{"formula": "CdSiP2", "sg": "Pmc2_1, orthorhombic", "xc": "r2SCAN+rVV10", "average volume per atom [A^3/atom]": 21.1}
{"formula": "Ca2LiNF2", "sg": "Immm, orthorhombic", "xc": "HSE06 hybrid DFT", "calculated smallest direct gap [eV]": 3.03}
{"formula": "Ca11Sb10", "sg": "I4/mmm, tetragonal", "xc": "r2SCAN+rVV10", "ρ [g/cc]": 4.47, "atomization energy per atom [eV per atom]": 3.62, "electronic DOS g(E_F) [per eV per atom]": 0.248}
{"formula": "Sn2ScKO6", "sg": "C2/m, monoclinic", "xc": "r2SCAN meta-GGA", "mean refractive index change per unit pressure [10⁻³ per GPa]": 5.21, "maximum acousto-optic figure of merit M_2 for longitudinal waves [10⁻¹⁵ s³/kg]": 3.82, "max. Brillouin FOM (n⁷p²/ρv) [10⁻⁹ m² s/kg]": 100.7}
{"formula": "WCd2S4Br2", "sg": "Cm, monoclinic", "xc": "r2SCAN+rVV10 with independent particles and HSE06's gap", "IPA optical dielectric constant": 6.69, "spread of the absorption onset energy E_onset between polarisations [eV]": 0.31, "theoretical maximum solar cell efficiency for a film 500 nm thick [%]": 17.4, "abs. coeff. (589 nm) [per μm]": 0.00}
{"formula": "Li4CuCl5", "sg": "P63mc", "xc": "HSE06 hybrid DFT", "calculated VBM–CBM gap [eV]": 3.79}
{"formula": "Bi2SeS2", "sg": "R-3m", "xc": "r2SCAN meta-GGA", "ε_∞": 12.61}
{"formula": "PbTlPd3S2", "sg": "R-3m, rhombohedral", "xc": "r2SCAN meta-GGA", "transport spin polarization (negative if minority spins dominate) [%]": 0.0, "lowest intraband plasma frequency over all polarization directions [eV]": 2.60, "maximum plasma frequency over all directions [eV]": 2.66, "ρ_0λ [10⁻¹⁶ Ω m²]": 23.5, "best-axis ρλ product [10⁻¹⁶ Ω m²]": 22.4, "(ρλ)_max (worst axis) [10⁻¹⁶ Ω m²]": 26.1}
{"formula": "SbCl5", "sg": "P63/mmc", "xc": "r2SCAN+rVV10", "net magnetization [μB per atom]": 0.00}
{"formula": "Pd2CsP2", "sg": "P4/mmm, tetragonal", "xc": "r2SCAN meta-GGA", "enthalpy of formation [eV per atom]": -0.50}
{"formula": "PtRb2Cl4", "sg": "P4/mmm, tetragonal", "xc": "r2SCAN+rVV10 with independent particles and HSE06's gap, at long wavelengths", "Δn(ω→0) in the IPA": 0.140, "static refractive index in the independent-particle approximation": 1.71}
{"formula": "IrSiAs", "sg": "Pmn2_1, orthorhombic", "xc": "HSE06 hybrid DFT", "calculated VBM–CBM gap [eV]": 0.32}
{"formula": "CdSn2Br6", "sg": "R-3m", "xc": "r2SCAN+rVV10", "net magnetization [μB per atom]": 0.00}
{"formula": "TcReV2", "sg": "Fm-3m, cubic", "xc": "r2SCAN meta-GGA", "electron-phonon resistivity at 300 K [μΩ·cm]": 8.1}
{"formula": "TiGePo", "sg": "P4/nmm, tetragonal", "xc": "rev-vdW-DF2", "net magnetization [μB per atom]": 0.00}
{"formula": "InLi5B4", "sg": "P2/m, monoclinic", "xc": "isotropic Eliashberg theory in r2SCAN", "isotropic Eliashberg T_c (r2SCAN) [K]": 2.7}